Simulation summary

## gas-phase dissociative ionization e⁻ + AlH3(OMe2) → AlH2(OMe2) + H⁺ + 2 e⁻
ωB97M-V//ωB97X-D3(BJ) results
remark: not checked against measurements
thermochemical threshold Eth(0 K): 17.28 eV

## NO2⁻ formation by electron attachment to gas-phase ClNO2 with loss of a neutral chlorine atom
ωB97M-V//ωB97X-D3(BJ) results
remark: not checked against measurements
thermochemical threshold Eth(0 K): -0.82 eV